* clean, dimerized Si<sub>0.5</sub>Ge<sub>0.5</sub>(100) with p(2x2) dimer buckling, surface Si atom (bonded to Si and 2 Ge, and to N of the adsorbate; 0.4 Å below the adsorbate-free surface's top heavy atom) beside intact adsorbed SiMe2(NMe2)2, θ = 0.82 nm⁻²: r²SCAN+rVV10 (remark: one random arrangement of the alloy; at best metastable, as a reacted form is lower) interatomic distance between bonded Si atoms 2.40 Å, distance from Si to its nearest bonded Ge neighbour 2.44 Å, max. Si-Ge bond distance 2.54 Å, distance from surface Si to the bonded N atom of the adsorbate 1.97 Å